Simulation summary

VNi<sub>6</sub>Bi [P4/mmm], -3% biaxial strain in the (001) plane by r2SCAN meta-GGA → density of states within about 0.2 eV of the Fermi level 0.720 states/eV per atom, energy relative to the unstrained cell 18.27 meV/atom, mean in-plane stress, positive in tension -8.829 GPa
Ta4MoPd [P4/mmm] by GGA-PBEsol → density of states within about 0.2 eV of the Fermi level 0.894 states/eV per atom, shear modulus (Hill average) 65.89 GPa, Young's modulus (Hill average) 180.2 GPa, elastic constant C11 305.6 GPa, elastic constant C12 202.5 GPa, elastic constant C13 191.6 GPa
TiAuCuZn [F-43m] by r2SCAN meta-GGA → density of states within about 0.2 eV of the Fermi level 0.439 states/eV per atom, mean Fermi velocity 4.155 10⁵ m/s, Drude plasma energy (mean over directions) 3.724 eV, resistivity times mean free path, ρλ (mean over directions) 15.93 10⁻¹⁶ Ω m²
Ni2As [P4/nmm], on the lattice of Cu2As by DFT-LDA → density of states within about 0.2 eV of the Fermi level 1.013 states/eV per atom
Y<sub>2</sub>S [P6<sub>3</sub>mc] by HSE06 hybrid DFT → density of states within about 0.2 eV of the Fermi level 0.655 states/eV per atom
Co2AlGa2 [P-3m1] by GGA-PBEsol → density of states within about 0.2 eV of the Fermi level 0.800 states/eV per atom, shear modulus (Hill average) 76.84 GPa, Young's modulus (Hill average) 197.6 GPa, elastic constant C11 256.0 GPa, elastic constant C12 108.1 GPa, elastic constant C13 78.65 GPa
Fe2Rh [Fd-3m] by HISS → density of states within about 0.2 eV of the Fermi level 0.288 states/eV per atom, spin polarisation near the Fermi level -29.15 %, largest spin moment on one atom 3.214 μB
TaTi<sub>2</sub>C [P6<sub>3</sub>/mmc] by WC → density of states within about 0.2 eV of the Fermi level 0.934 states/eV per atom
ZrCu<sub>2</sub>Ni<sub>2</sub>Ga [Imm2], -0.5% biaxial strain in the (001) plane by r2SCAN+SOC → density of states within about 0.2 eV of the Fermi level 0.692 states/eV per atom
BaLaPt<sub>2</sub>Bi<sub>2</sub> [P-3m1], on the lattice of BaLaNi2Bi2 by GGA-PBEsol → density of states within about 0.2 eV of the Fermi level 0.417 states/eV per atom
Pt<sub>3</sub>Ag [Cmmm] by HSE06 hybrid DFT → density of states within about 0.2 eV of the Fermi level 0.609 states/eV per atom, mean Fermi velocity 6.208 10⁵ m/s
HfPd<sub>4</sub>Au [F-43m] by HSE06 hybrid DFT → density of states within about 0.2 eV of the Fermi level 0.327 states/eV per atom, shear modulus (Hill average) 60.35 GPa, Young's modulus (Hill average) 162.6 GPa, elastic constant C11 245.4 GPa, elastic constant C12 142.7 GPa, elastic constant C44 67.22 GPa
Sn<sub>4</sub>S<sub>5</sub> [I4/m], +2.4% biaxial strain in the (110) plane, other dimensions held by HSE06 hybrid DFT (remark: doubtful: the cells may differ in a second way, such as a distortion that only some of them made, so their differences needn't come from the stated change) → density of states within about 0.2 eV of the Fermi level 0.124 states/eV per atom, energy relative to the unstrained cell -0.867 meV/atom, mean in-plane stress, positive in tension 1.257 GPa
TiNbNi2Zn2 [P-3m1], at 20 GPa by rVV10 (remark: doubtful) → density of states within about 0.2 eV of the Fermi level 0.403 states/eV per atom
HfTi2NbN4 [Pmm2] by HSE06 hybrid DFT → density of states within about 0.2 eV of the Fermi level 0.390 states/eV per atom
HfRuNiSi<sub>2</sub> [I-4m2] by DFT-LDA → density of states within about 0.2 eV of the Fermi level 0.449 states/eV per atom